DFT results

Q: What does PET-OMat-S (machine-learned potential) give for Ti2Rh3Cu in P-3m1?
A: The formation enthalpy is -0.65 eV/atom.